First-principles data

formula & functional & charge on Sc in the first product from Hirshfeld population analysis [e] & r_Si–Cl (new bond in product 2) [Å] & Si-Cl Mayer BO (bond formed, product 2) & Hirshfeld (stockholder) charge on the second product's Si atom [e] \\
\hline
gas-phase abstraction reaction of ScCl$_3$ with SiCl$_3$ to give ScCl$_2$ and SiCl$_4$ & ωB97X-D3(BJ) & 0.66 & 2.02 & 1.25 & 0.34 \\